| crystal | symmetry | case | method | result |
|---|---|---|---|---|
| CaCuPtSi2 | I-4m2 | -1.2% biaxial strain in the (001) plane | HSE06 | lowest optical phonon at the zone centre (negative if imaginary) 104.5 cm⁻¹ |
| Zr2CN | P63/mmc | - | HSE06 | density of states within about 0.2 eV of the Fermi level 0.292 states/eV per atom |